Calculations on tetragonal scheelite TlReO₄ with PBE yield a theoretical density of 6.33 g/cm³, a signed distance to the hull of all other phases (positive above) of -271 meV per atom and an E_coh of 5.32 eV per atom. Experimentally, TlReO4 (phase not stated) has a density of 6.89 g/cm³.
Calculations on ZrRhP [F-43m] with r2SCAN yield a theoretical density of 7.06 g/cm³, a signed distance to the hull of all other phases (positive above) of 212 meV per atom and an E_coh of 6.01 eV per atom.
With r²SCAN+D4, we obtain for C₂H₅NCl [C2/m, #12] a theoretical density of 1.37 g/cm³.
With r2SCAN, we obtain for AgTe₃ [P2₁/c, #14] a theoretical density of 6.31 g/cm³, a signed distance to the hull of all other phases (positive above) of 52 meV per atom and an E_coh of 2.40 eV per atom.
With r²SCAN+D4, we obtain for C₅H₈N₂BrCl [Cmcm, #63] a theoretical density of 1.79 g/cm³.
With r2SCAN, we obtain for KSrTiNbO6 [P4mm] a theoretical density of 4.82 g/cm³ and an E_coh of 6.19 eV per atom.
With r²SCAN+rVV10, we obtain for RbMnH₃ [R3̄m, #166] a theoretical density of 3.43 g/cm³ and an E_coh of 2.43 eV per atom.
Calculations on PrMg₂Zn₄ [P4/nmm, #129] with r2SCAN yield a theoretical density of 5.58 g/cm³ and an electronic density of states at the Fermi level N(EF) of 0.386 per eV per atom.